Simulation summary

Task: estimate the RPBE//rev-vdW-DF2 result for the reaction CHC(O)CC(C)O* + O* → CC(O)CC(C)O* + OH* on Mo(321).
Answer: ΔE‡ from the separately adsorbed reactants 1.77 eV

Q: What does optB88-vdW//rev-vdW-DF2 give for the reaction Ru(PhEt)(chd)* + O* → Ru(PhEt)* + cyclo[CH(O)CH2CH2CHCHCH]* on Ru(0001) precovered with 7.5 O per nm² (1.59 nm² cell, PhEt: ethylbenzene, chd: 1,3-cyclohexadiene) (remark: the same calculation in rev-vdW-DF2 missed its lab check on clean surfaces' barriers; only an estimate, as no saddle converged)?
A: The ΔE‡ from the separately adsorbed reactants is 1.79 eV.